Simulation summary

ZnSiN2 (P3m1), +3.6% biaxial strain in the (0001) plane by DFT (PBEsol) => total energy per atom referenced to zero strain 31.43 meV per atom, average in-plane stress (σ$_{xx}$ + σ$_{yy}$)/2 (tensile > 0) 12.79 GPa
Al4TeSe2S (P3m1), -1.5% biaxial strain in the (0001) plane by PBE+D2 => total energy per atom referenced to zero strain 4.232 meV per atom, average in-plane stress (σ$_{xx}$ + σ$_{yy}$)/2 (tensile > 0) -1.839 GPa
Gd$_{2}$SiMoO$_{8}$ (I$\bar{4}$, tetragonal), ε$_{biax}$ = +0.75% in the (001) plane by CHGNet 0.3.0 (machine-learned potential) => total energy per atom referenced to zero strain 0.881 meV per atom, average in-plane stress (σ$_{xx}$ + σ$_{yy}$)/2 (tensile > 0) 1.491 GPa
SnSi$_{2}$O$_{6}$ (C2, monoclinic), +2% strain along the [001] axis, no transverse cell relaxation by DFT (PBEsol) => total energy per atom referenced to zero strain 0.912 meV per atom, uniaxial normal stress (compression negative) 1.435 GPa